Gd12Ga4O23 (Pm), gap: HSE06, wavelength: 589, thickness: 500
functional: r²SCAN with independent particles and HSE06's gap, at long wavelengths
long-wavelength refractive index (IPA): 2.04
Δn(ω→0) in the IPA: 0.025